orthorhombic HfFe$_{6}$Ga$_{6}$ (space group Immm, No. 71), $\mathrm{V_{Ga}}^{0}$ (site 2 of 3), 26-atom supercell, elemental reference states; BEEF-vdW (remark: doubtful: it includes the strain energy of another functional's geometry); formation enthalpy: 2.3 eV
monoclinic Cd$_{3}$Hg$_{4}$ZnTe$_{8}$ (space group Pm, No. 6), $\mathrm{V_{Cd}}^{0}$ (site 3 of 3), 32-atom supercell, elemental reference states; PET-MAD-S 1.6 (machine-learned potential); formation enthalpy: 2.2 eV
tetragonal Rb$_{3}$PtH$_{5}$ (space group P4/mbm, No. 127), $\mathrm{V_{H}}^{0}$ (6-fold site), 36-atom supercell, elemental reference states; vdW-DF-cx (remark: doubtful: it includes the strain energy of another functional's geometry); formation enthalpy: 1.3 eV
monoclinic Zr$_{2}$TiC$_{2}$ (space group C2/m, No. 12), $\mathrm{V_{C}}^{0}$ (next to 1 Ti and 5 Zr), 30-atom supercell, elemental reference states; r2SCAN meta-GGA; formation enthalpy: 2.5 eV
PbSn2S3 (space group P-1), neutral Sn-on-Pb antisite, 36-atom cell, from the pure elements; vdW-DF-C09 (remark: doubtful: it includes the strain energy of another functional's geometry); formation enthalpy: 0.0 eV
monoclinic Ge$_{5}$Si$_{2}$C$_{9}$ (space group Pm, No. 6), $\mathrm{V_{C}}^{0}$ (site 8 of 9), 32-atom supercell, elemental reference states; DFT (PBEsol) (remark: doubtful); formation enthalpy: 0.2 eV
Sn6GeSi5 (space group Pm), neutral Si-on-Sn antisite (site 5 of 6), 24-atom cell, from the pure elements; DFT (PBEsol); formation enthalpy: 0.0 eV
hexagonal Sc$_{10}$In$_{3}$Te$_{3}$ (space group P-62m, No. 189), $\mathrm{V_{Sc}}^{0}$ (next to 3 In, 10 Sc and 2 Te), 32-atom supercell, elemental reference states; DFT (PBEsol); formation enthalpy: 2.5 eV
ScNi2Au (space group P4/mmm), neutral Sc-on-Au antisite, 32-atom cell, from the pure elements; r2SCAN+rVV10; formation enthalpy: 1.2 eV
triclinic Pb$_{4}$SnZnTe$_{6}$ (space group P1, No. 1), $\mathrm{Pb_{Te}}^{0}$ (next to 6 Pb), 36-atom supercell, elemental reference states; r2SCAN meta-GGA (remark: doubtful: it includes the strain energy of another functional's geometry); formation enthalpy: 2.3 eV
LaNiGeN (space group P4/nmm), neutral La vacancy, 32-atom cell, from the pure elements; r2SCAN+rVV10; formation enthalpy: 5.2 eV
tetragonal Ag$_{14}$InSn (space group P4/mmm, No. 123), $\mathrm{In_{Ag}}^{0}$ (site 2 of 5), 32-atom supercell, elemental reference states; r2SCAN-L (remark: doubtful: it includes the strain energy of another functional's geometry); formation enthalpy: 0.0 eV
trigonal TaSi$_{2}$ (space group P3$_{2}$12, No. 153), $\mathrm{V_{Si}}^{0}$, Ta-rich case, periodic cell with 27 atoms; MACE-MPA-0 (machine-learned potential); formation enthalpy: 1.1 eV
tetragonal YIr$_{4}$Ge$_{6}$ (space group I-42m, No. 121), $\mathrm{V_{Ge}}^{0}$ (site 1 of 2), 33-atom supercell, elemental reference states; r2SCAN meta-GGA (remark: doubtful); formation enthalpy: 0.6 eV
hexagonal SrAs (space group P-6m2, No. 187), $\mathrm{V_{Sr}}^{0}$ (site 2 of 2), As-rich case, periodic cell with 32 atoms; r2SCAN meta-GGA; formation enthalpy: 2.1 eV
tetragonal HfPd$_{2}$Ag (space group P4/mmm, No. 123), $\mathrm{H_{i}}^{0}$, 32-atom supercell, elemental reference states; vdW-DF3-opt2 (remark: doubtful: it includes the strain energy of another functional's geometry); formation enthalpy: 0.3 eV
rhombohedral LiLuS$_{2}$ (space group R-3m, No. 166), $\mathrm{V_{Li}}^{0}$, 28-atom supercell, elemental reference states; DFT (PBEsol); formation enthalpy: 3.4 eV
orthorhombic CaPtPb$_{2}$O$_{6}$ (space group Cmmm, No. 65), $\mathrm{H_{i}}^{0}$, 30-atom supercell, elemental reference states; r2SCAN+SOC (remark: doubtful: it includes the strain energy of another functional's geometry); formation enthalpy: -0.4 eV
monoclinic SnSi$_{10}$C (space group Pm, No. 6), $\mathrm{V_{Si}}^{0}$ (site 1 of 10), 48-atom supercell, elemental reference states; HSE06 hybrid DFT (remark: doubtful: it includes the strain energy of another functional's geometry); formation enthalpy: 3.4 eV
rhombohedral Ta$_{2}$RuNiSi$_{2}$ (space group R3m, No. 160), $\mathrm{V_{Ta}}^{0}$ (next to 1 Ni and 3 Ru), 24-atom supercell, elemental reference states; DFT (PBEsol); formation enthalpy: 3.0 eV
Sc4RuInGa2 (space group R-3m), neutral Ru vacancy, 32-atom cell, from the pure elements; PET-MAD-S 1.6 (machine-learned potential); formation enthalpy: 1.6 eV
trigonal Ni$_{2}$Cu$_{4}$Al$_{9}$ (space group P-3m1, No. 164), $\mathrm{Ni_{i}}^{0}$, 45-atom supercell, elemental reference states; r2SCAN meta-GGA; formation enthalpy: -1.0 eV
triclinic ordered Hf$_{0.5}$Ti$_{2.5}$N$_{2}$ (space group P-1, No. 2), $\mathrm{V_{Ti}}^{0}$ (site 2 of 3), 30-atom supercell, elemental reference states; HSE06 hybrid DFT (remark: doubtful: it includes the strain energy of another functional's geometry); formation enthalpy: 3.1 eV
monoclinic Sc$_{4}$Al$_{3}$N$_{7}$ (space group Cm, No. 8), $\mathrm{V_{N}}^{0}$ (site 3 of 7), 42-atom supercell, elemental reference states; SevenNet-0 (machine-learned potential); formation enthalpy: 2.8 eV